Simulation summary

hexagonal zinc sulfide (ZnS) (P63mc), wurtzite, (0001)[1-100] shear, all other stress components relaxed
functional: HSE06 on r2SCAN geometries
remark: on a coarse k-mesh that may miss the band edges
band-gap energy at the highest point of the r2SCAN stress–strain curve: 2.68 eV

germanium (Ge) (Fd-3m), ordered alloy with In substituting for 1 of 16 Ge atoms, charge-neutral Ge15In cell with F-43m symmetry, sheared on the (111) plane in the [11-2] direction, remaining stresses relaxed to zero
functional: DFT (r2SCAN)
remark: on a k-mesh that may miss the band edges
calculated HOMO–LUMO gap under 35% shear strain (zero if the impurity introduces free carriers): 0.00 eV

MgF2 (P42/mnm), rutile-type structure, in shear on (110) along [001], other stresses relaxed
functional: HSE06 on r2SCAN geometries
remark: on a coarse k-mesh that may miss the band edges
band-gap energy at the highest point of the r2SCAN stress–strain curve: 8.87 eV

cubic boron arsenide (BAs) (F-43m), (111)[11-2] shear superimposed on a constant hydrostatic tensile stress of 2 GPa, other stress components relaxed, stress and strain relative to the hydrostatic state
functional: DFT (r2SCAN)
remark: on a k-mesh that may miss the band edges
calculated E_gap (shear strain = 17.5%): 0.00 eV
calculated E_gap (shear strain = 21%): 0.00 eV
calculated E_gap (shear strain = 24.5%): 0.00 eV
calculated E_gap (shear strain = 28%): 0.00 eV
calculated E_gap (shear strain = 31.5%): 0.00 eV
calculated E_gap (shear strain = 35%): 0.00 eV

hexagonal boron nitride (BN) (P63mc), wurtzite, uniaxial tension along [0001], all other stress components relaxed
functional: HSE06 on r2SCAN geometries
remark: on a coarse k-mesh that may miss the band edges
band-gap energy at the highest point of the r2SCAN stress–strain curve: 6.78 eV

cubic scandium nitride (ScN) (Fm-3m), fully relaxed (110)[1-10] shear deformation
functional: DFT (r2SCAN)
remark: on a k-mesh that may miss the band edges; past the first instability in r2SCAN
calculated E_gap (shear strain = 7%): 0.17 eV
calculated E_gap (shear strain = 10.5%): 0.12 eV
calculated E_gap (shear strain = 14%): 0.09 eV
calculated E_gap (shear strain = 17.5%): 0.09 eV
calculated E_gap (shear strain = 21%): 0.11 eV
calculated E_gap (shear strain = 24.5%): 0.14 eV

hexagonal beryllium oxide (BeO) (P63mc), cleavage along the (10-10) plane, WZ, layer spacing at cut 1.56 Å, both faces Be–O terminated
functional: DFT (r2SCAN)
remark: on a k-mesh that may miss the band edges
calculated band gap at large rigid separation: 4.30 eV

cubic ceria (CeO2) (Fm-3m), CaF2 prototype, tensile axis ∥ [100], all other σij = 0
functional: DFT (r2SCAN)
remark: run without spin, though a magnetic state lies lower at the highest stress; on a k-mesh that may miss the band edges; past the first instability in r2SCAN
calculated band-gap energy at 7.5% tensile elongation: 1.91 eV
calculated band-gap energy at 10% tensile elongation: 1.78 eV
calculated band-gap energy at 12.5% tensile elongation: 1.62 eV
calculated band-gap energy at 15% tensile elongation: 1.46 eV
calculated band-gap energy at 17.5% tensile elongation: 1.26 eV
calculated band-gap energy at 20% tensile elongation: 1.06 eV

cubic gallium phosphide (GaP) (F-43m), fully relaxed (111)[-1-12] shear deformation
functional: HSE06 on r2SCAN geometries
remark: on a coarse k-mesh that may miss the band edges
band-gap energy at the highest point of the r2SCAN stress–strain curve: 0.00 eV

aluminum nitride (AlN) (P63mc), ordered alloy with B substituting for 1 of 8 Al atoms, B4 parent lattice, cell formula Al7BN8, cell symmetry P3m1, total charge 0, shear plane (10-10), shear direction [-12-10], all other stresses zero
functional: DFT (r2SCAN)
remark: the structure may change to another form before the highest stress; on a k-mesh that may miss the band edges
calculated HOMO–LUMO gap under 16.5% shear strain (zero if the impurity introduces free carriers): 4.06 eV
calculated HOMO–LUMO gap under 20% shear strain (zero if the impurity introduces free carriers): 3.94 eV
calculated HOMO–LUMO gap under 23.5% shear strain (zero if the impurity introduces free carriers): 3.90 eV

SiO2 (P41212), α-cristobalite structure, in shear on (011) along [100], other stresses relaxed
functional: DFT (r2SCAN)
remark: on a k-mesh that may miss the band edges
calculated E_gap (shear strain = 17.5%): 6.10 eV
calculated E_gap (shear strain = 21%): 5.98 eV
calculated E_gap (shear strain = 24.5%): 5.83 eV
calculated E_gap (shear strain = 28%): 5.65 eV
calculated E_gap (shear strain = 31.5%): 5.44 eV
calculated E_gap (shear strain = 35%): 5.20 eV

cubic aluminum arsenide (AlAs) (F-43m), hydrostatic tensile loading
functional: HSE06 on r2SCAN geometries
remark: on a coarse k-mesh that may miss the band edges
band-gap energy at the highest point of the r2SCAN stress–strain curve: 0.00 eV